DFT results

Crystal & Symmetry & Theory & Modulus of rigidity [GPa] & Young's modulus (Y) [GPa] \\
\hline
SrRh2O4 & Pmmn & DFT-r2SCAN & 52 & 138 \\